InBiO2 (space group P4mm) | GGA-PBEsol | theoretical band gap 0.00 eV
C2SiTi (space group P6_3mc) | BLYP | theoretical band gap 1.26 eV
GePt4V (space group P-6m2), (0001) plane strained biaxially by +2.4%, remaining dimensions unchanged | r²SCAN | net moment 0.33 μB/atom
CdO4Zn3 (space group P3m1) | PET-OMAD-S+D3(BJ) (machine-learned potential) | lowest optical phonon at the zone centre (negative if imaginary) 41.87 cm⁻¹
TaWCo4 (space group F-43m), no spin | GGA-PBE | lattice constant a 6.673 Å | density 13.43 g/cm³ | mean distance to the nearest neighbour 2.492 Å
Br2Cl3K5 (space group Immm) | HSE06@PBE | theoretical smallest direct gap 5.820 eV
AgIr (space group Cmmm) | GGA-PBEsol | volume 15.4 Å³/atom
CdNa (space group Pmmn), uniaxially strained by -2.4% along [100] | WC | volume 23.5 Å³/atom